Formula, Space group, Theory, Enthalpy of formation [eV per atom]
ScCuRhSi2, "I-4m2, no. 119", DFT (r2SCAN), -0.77